Simulation summary

Formula  System  Functional  Remark  (+2/+1) charge transition level above the VBM of 4H-SiC [eV]
N on C's site with added H near the interface of nitrided SiO2 on the polar faces of 4H-SiC  nitrided SiO2/4H-SiC interface 1 (Si face, (0001)), 6.4 Å into the 4H-SiC  HSE06  one site in one model; a metastable level; the passivant doesn't stay bonded at the defect; its depth differs with its charge; this method missed its lab check  1.86